Relaxed structures from a DFT study of these cases:
- Co(CO)3(NO) adsorbed on bare TiN(100)
- the reaction Co(CO)3(NO) → O* + C3CoNO3* on bare TiN(100)
- the reaction Co(CO)3(NO) → Co(CO)2(NO)* + CO* on bare TiN(100)
- the reaction Co(CO)3(NO) → Co(CO)3* + NO* on bare TiN(100)

They can include metastable forms and reference structures, such as a clean host or a free molecule. Learned potentials proposed many of the starting structures, and made any amorphous part.

A slab (C3CoN53O4Ti52), relaxed in r2SCAN+rVV10 with the first 52 atoms held:
113
Lattice="10.77 0 0 0 10.77 0 0 0 25" pbc="T T F"
N 0 0 6
Ti 2.071 0.414 6
N 4.142 0.828 6
Ti 6.214 1.243 6
N 8.285 1.657 6
Ti 10.356 2.071 6
N 1.657 2.485 6
Ti 3.728 2.9 6
N 5.799 3.314 6
Ti 7.87 3.728 6
N 9.942 4.142 6
Ti 1.243 4.557 6
N 3.314 4.971 6
Ti 5.385 5.385 6
N 7.456 5.799 6
Ti 9.527 6.214 6
N 0.828 6.628 6
Ti 2.9 7.042 6
N 4.971 7.456 6
Ti 7.042 7.87 6
N 9.113 8.285 6
Ti 0.414 8.699 6
N 2.485 9.113 6
Ti 4.557 9.527 6
N 6.628 9.942 6
Ti 8.699 10.356 6
Ti 0 0 8.112
N 2.071 0.414 8.112
Ti 4.142 0.828 8.112
N 6.214 1.243 8.112
Ti 8.285 1.657 8.112
N 10.356 2.071 8.112
Ti 1.657 2.485 8.112
N 3.728 2.9 8.112
Ti 5.799 3.314 8.112
N 7.87 3.728 8.112
Ti 9.942 4.142 8.112
N 1.243 4.557 8.112
Ti 3.314 4.971 8.112
N 5.385 5.385 8.112
Ti 7.456 5.799 8.112
N 9.527 6.214 8.112
Ti 0.828 6.628 8.112
N 2.9 7.042 8.112
Ti 4.971 7.456 8.112
N 7.042 7.87 8.112
Ti 9.113 8.285 8.112
N 0.414 8.699 8.112
Ti 2.485 9.113 8.112
N 4.557 9.527 8.112
Ti 6.628 9.942 8.112
N 8.699 10.356 8.112
N 0.007 0.003 10.239
Ti 2.102 0.425 10.244
N 4.143 0.833 10.223
Ti 6.186 1.237 10.242
N 8.282 1.657 10.242
Ti 10.363 2.07 10.22
Ti 7.86 3.732 10.221
N 9.947 4.142 10.245
Ti 1.271 4.561 10.22
N 3.304 4.965 10.224
Ti 5.36 5.376 10.231
Ti 9.532 6.214 10.214
N 0.835 6.629 10.244
Ti 2.914 7.023 10.239
Ti 7.038 7.863 10.227
N 9.115 8.285 10.24
Ti 0.419 8.705 10.222
Ti 4.553 9.548 10.24
N 6.627 9.942 10.246
Ti 8.696 10.356 10.217
N 1.664 2.488 10.252
Ti 3.736 2.902 10.263
N 5.798 3.313 10.271
N 7.455 5.799 10.261
N 4.972 7.458 10.267
N 2.49 9.113 10.25
Ti 0.005 0.002 12.234
Ti 8.294 1.658 12.237
Ti 1.645 2.492 12.246
Ti 9.936 4.141 12.235
N 5.393 5.387 12.241
Ti 0.823 6.625 12.236
Ti 9.117 8.287 12.235
Ti 2.481 9.106 12.245
Ti 6.641 9.944 12.244
N 3.722 2.893 12.348
Ti 5.828 3.287 12.307
N 1.219 4.554 12.346
Ti 7.49 5.805 12.292
Ti 4.981 7.496 12.303
N 2.046 0.412 12.376
Ti 4.143 0.829 12.352
N 6.248 1.25 12.379
N 10.359 2.072 12.383
N 7.894 3.723 12.355
Ti 3.328 4.977 12.424
N 9.53 6.215 12.389
N 2.885 7.072 12.356
N 7.062 7.884 12.355
N 0.416 8.702 12.381
N 4.565 9.503 12.382
N 8.707 10.355 12.378
Co 5.303 5.367 14.125
N 3.456 4.975 14.414
C 4.195 0.871 14.526
C 6.135 4.109 14.997
C 5.565 6.856 14.992
O 2.879 4.814 15.451
O 6.704 3.337 15.647
O 5.775 7.795 15.636
O 4.241 0.901 15.659

A slab (C3CoN53O4Ti52), relaxed in r2SCAN+rVV10 with the first 52 atoms held:
113
Lattice="10.77 0 0 0 10.77 0 0 0 25" pbc="T T F"
N 0 0 6
Ti 2.071 0.414 6
N 4.142 0.828 6
Ti 6.214 1.243 6
N 8.285 1.657 6
Ti 10.356 2.071 6
N 1.657 2.485 6
Ti 3.728 2.9 6
N 5.799 3.314 6
Ti 7.87 3.728 6
N 9.942 4.142 6
Ti 1.243 4.557 6
N 3.314 4.971 6
Ti 5.385 5.385 6
N 7.456 5.799 6
Ti 9.527 6.214 6
N 0.828 6.628 6
Ti 2.9 7.042 6
N 4.971 7.456 6
Ti 7.042 7.87 6
N 9.113 8.285 6
Ti 0.414 8.699 6
N 2.485 9.113 6
Ti 4.557 9.527 6
N 6.628 9.942 6
Ti 8.699 10.356 6
Ti 0 0 8.112
N 2.071 0.414 8.112
Ti 4.142 0.828 8.112
N 6.214 1.243 8.112
Ti 8.285 1.657 8.112
N 10.356 2.071 8.112
Ti 1.657 2.485 8.112
N 3.728 2.9 8.112
Ti 5.799 3.314 8.112
N 7.87 3.728 8.112
Ti 9.942 4.142 8.112
N 1.243 4.557 8.112
Ti 3.314 4.971 8.112
N 5.385 5.385 8.112
Ti 7.456 5.799 8.112
N 9.527 6.214 8.112
Ti 0.828 6.628 8.112
N 2.9 7.042 8.112
Ti 4.971 7.456 8.112
N 7.042 7.87 8.112
Ti 9.113 8.285 8.112
N 0.414 8.699 8.112
Ti 2.485 9.113 8.112
N 4.557 9.527 8.112
Ti 6.628 9.942 8.112
N 8.699 10.356 8.112
N 0.003 0.008 10.247
Ti 2.069 0.45 10.223
N 4.143 0.826 10.24
Ti 6.213 1.237 10.227
N 8.293 1.66 10.244
Ti 10.386 2.083 10.223
Ti 3.699 2.926 10.216
N 5.797 3.311 10.244
Ti 7.87 3.732 10.217
Ti 1.268 4.547 10.228
Ti 5.357 5.379 10.223
Ti 9.536 6.213 10.209
Ti 2.9 7.009 10.223
N 4.97 7.449 10.247
Ti 7.048 7.865 10.236
Ti 0.413 8.707 10.231
Ti 4.556 9.51 10.217
N 6.629 9.938 10.24
Ti 8.701 10.359 10.223
N 1.659 2.49 10.264
N 9.941 4.144 10.254
N 3.313 4.97 10.269
N 7.451 5.796 10.265
N 0.829 6.632 10.257
N 9.115 8.286 10.258
N 2.486 9.115 10.254
Ti 0.014 0.023 12.245
Ti 4.144 0.815 12.23
Ti 8.275 1.646 12.237
N 3.785 2.825 12.242
Ti 5.822 3.303 12.23
N 1.168 4.57 12.233
Ti 4.959 7.45 12.244
Ti 2.487 9.116 12.242
Ti 6.623 9.936 12.239
Ti 9.94 4.112 12.282
Ti 7.433 5.794 12.285
N 9.526 6.221 12.255
Ti 0.846 6.662 12.282
Ti 9.112 8.321 12.281
N 2.079 0.426 12.381
N 6.219 1.237 12.382
N 10.368 2.081 12.386
N 7.86 3.717 12.35
N 5.407 5.381 12.378
N 2.891 7.059 12.38
N 7.03 7.873 12.353
N 0.424 8.722 12.359
N 4.557 9.52 12.378
N 8.701 10.359 12.391
Ti 1.699 2.542 12.571
Ti 3.277 4.906 12.582
N 2.746 4.105 14.13
Co 9.583 6.183 14.18
O 2.036 3.041 14.419
C 9.457 4.577 14.892
C 0.296 6.821 14.892
C 8.333 7.112 14.964
O 9.307 3.636 15.542
O 1.123 7.264 15.563
O 7.553 7.689 15.588
